{"compound": "rhombohedral SrLaPTe", "space_group": "R3m", "method": "HSE06+D3", "formation energy [eV/atom]": -1.8}
{"compound": "rhombohedral Ir2Si3Se3", "space_group": "R-3", "method": "HSE06", "calculated band gap [eV]": 1.6}